{"formula": "Pb2ZrSnO6", "sg": "P4/mmm", "xc": "LAK", "calculated smallest direct gap [eV]": 3.137}
{"formula": "TiGeO4", "sg": "Cmmm", "case": "-1% biaxial strain in the (100) plane", "xc": "PBE", "lowest optical phonon at the zone centre (negative if imaginary) [cm⁻¹]": 62.82}
{"formula": "NiPtSi", "sg": "#216", "xc": "WC", "density of states within about 0.2 eV of the Fermi level [states/eV per atom]": 0.532, "mean Fermi velocity [10⁵ m/s]": 5.494}
{"formula": "niobium phosphide", "sg": "#187", "xc": "revPBE", "energy of formation [eV per atom]": -1.0}
{"formula": "AsGaInP", "sg": "#25", "case": "ε_biax = +0.75% in the (001) plane", "xc": "PBE", "remark": "doubtful: the gap is so narrow that the bands may be crossed or inverted", "calculated smallest direct gap [eV]": 0.058}
{"formula": "beta-Sn3N4", "sg": "P63/m", "xc": "MACE-MPA-0 (machine-learned potential)", "transverse speed of sound in a polycrystal [km/s]": 2.527, "elastic Debye temperature [K]": 329.4}
{"formula": "In3AlGa2P3As3", "sg": "P31m", "case": "-0.5% biaxial strain in the (0001) plane", "xc": "PBE", "strain normal to the (0001) plane [%]": 0.229}
{"formula": "PtSb", "sg": "#194", "case": "initial structure: wurtzite", "xc": "LAK", "volume [Å³ per atom]": 26}
{"formula": "BGe₆V₁₀", "sg": "#162", "xc": "PBE", "energy of formation [eV per atom]": -0.4}
{"formula": "S₂Se₃TeZn₆", "sg": "#156", "xc": "MACE-MPA-0 (machine-learned potential)", "elastic constant C44 [GPa]": 19.90}
{"formula": "Ba₃O₉SnTi₂", "sg": "#65", "case": "+2% (001) biaxial strain, out-of-plane dimension fixed", "xc": "PBE", "calculated smallest direct gap [eV]": 2.234}
{"formula": "HO₂Sc", "sg": "#11", "xc": "r2SCAN+D3(BJ)", "energy of formation [eV per atom]": -2.9, "experiment": "HO2Sc (orthorhombic): formation enthalpy -1093.3 kJ/mol (298 K)"}
{"formula": "AlGa₃N₄", "sg": "#156", "xc": "r²SCAN", "mean electron mass [electron masses]": 0.22}
{"formula": "LiYSi2O6", "sg": "P4/mmm", "case": "at 4 GPa", "xc": "PBEsol", "elastic constant C33 [GPa]": 383.1, "elastic constant C44 [GPa]": 176.0}
{"formula": "O₆Sr₂TiZr", "sg": "#87", "case": "ε_biax = -3% in the (110) plane", "xc": "rigid-ion Morse (force field)", "volume [Å³ per atom]": 13}
{"formula": "trigonal tellurium", "xc": "LDA", "remark": "doubtful", "shear modulus (Hill average) [GPa]": 26.45, "Young's modulus (Hill average) [GPa]": 65.59, "elastic constant C11 [GPa]": 62.27, "elastic constant C12 [GPa]": 15.49, "elastic constant C13 [GPa]": 38.32, "elastic constant C33 [GPa]": 97.77, "experiment": "shear modulus 16.7 GPa (A8), Young's modulus 41 GPa, C11 32.7 GPa (trigonal, single crystal, constant electric field), C12 8.6 GPa (trigonal, single crystal, constant electric field), C13 24.9 GPa (trigonal, single crystal, constant electric field), C33 72.2 GPa (single crystal, 295 K, sound velocity)"}
{"formula": "Y2InGaO6", "sg": "P-6m2", "xc": "r²SCAN", "mean electron mass [electron masses]": 0.41}
{"formula": "AlGa₂InO₆", "sg": "#8", "case": "ε_biax = +2% in the (010) plane", "xc": "PBE", "remark": "doubtful", "hole mass (harmonic mean over directions) [m_e]": 4.687}
{"formula": "wolframite-type iron tungstate", "case": "-0.8% uniaxial deformation along [001]", "xc": "PBE", "calculated band gap [eV]": 0.0}
{"formula": "GeNi₈Si₇", "sg": "#6", "case": "+4.5% uniaxial deformation along [100]", "xc": "SevenNet-0 (machine-learned potential)", "volume [Å³ per atom]": 12}
{"formula": "cubic strontium titanate", "case": "ε_biax = +3% in the (001) plane", "xc": "r²SCAN", "calculated smallest direct gap [eV]": 2.451, "experiment": "unstrained SrTiO3 (cubic perovskite, Pm-3m): smallest direct gap 3.75 eV"}
{"formula": "NbS2Cl2", "sg": "C2/m", "case": "-2.4% uniaxial strain along [100], other dimensions held", "xc": "HSE06@PBE", "calculated smallest direct gap [eV]": 2.341}
{"formula": "hexagonal GST124", "xc": "rev-vdW-DF2", "volume [Å³ per atom]": 30}
{"formula": "Hf₅N₆Sn", "sg": "#12", "xc": "PET-OMat-S (machine-learned potential)", "volume [Å³ per atom]": 12}
{"formula": "SbFeO3", "sg": "R3m", "xc": "r²SCAN", "hole mass (harmonic mean over directions) [m_e]": 1.416, "largest spin moment on one atom [μB]": 3.974}
{"formula": "AlGaN₂", "sg": "#31", "xc": "PBE", "transverse speed of sound in a polycrystal [km/s]": 4.917, "elastic Debye temperature [K]": 726.2}
{"formula": "AlGaO₆Y₂", "sg": "#187", "xc": "GW (G0W0 from PBEsol)", "calculated band gap [eV]": 4.9}
{"formula": "wurtzite CdSe", "sg": "P63mc", "case": "-0.8% biaxial strain in the (0001) plane", "xc": "PBEsol", "lowest optical phonon at the zone centre (negative if imaginary) [cm⁻¹]": 30.42}
{"formula": "VWS2Se2", "sg": "P3m1", "xc": "PBE", "density of states within about 0.2 eV of the Fermi level [states/eV per atom]": 0.216, "spin polarisation near the Fermi level [%]": -51.22, "largest spin moment on one atom [μB]": 1.005}
{"formula": "SnZrGe2Si2N8", "sg": "Pm", "case": "-3% biaxial strain in the (010) plane", "xc": "PBE", "longest distance from Sn to its first shell of neighbours [Å]": 2.044, "strain normal to the (010) plane [%]": 1.290}
{"formula": "HfO₆Pb₂Sn", "sg": "#123", "case": "at p = 2.5 GPa", "xc": "HSE06@PBE", "calculated smallest direct gap [eV]": 3.612}
{"formula": "BiFeO₆Sc₂", "sg": "#146", "xc": "MACE-MPA-0 (machine-learned potential)", "bulk modulus [GPa]": 155}